- tetragonal MgZnSe2 (P-4m2), Pb substituting for Zn (Pb_Zn), an ordered alloy, with the pure elements as reservoirs: HSE06 hybrid DFT (remark: not checked against measurements) formation energy with the Fermi level at midgap 1.73 eV, equilibrium charge state for a mid-gap Fermi level 0.00 e, E_f(q = +2, EF = E_VBM) 0.13 eV, E_f(q = +1, EF = E_VBM) 0.67 eV, E_f(q = 0, EF = E_VBM) 1.73 eV
- Al4Sb3As (P-43m), interstitial Ni, an ordered alloy, with the pure elements as reservoirs: rev-vdW-DF2 with HSE06 band edges (remark: a lower state may be missing; not checked against measurements) formation energy with the Fermi level at midgap 1.07 eV, equilibrium charge state for a mid-gap Fermi level 0.00 e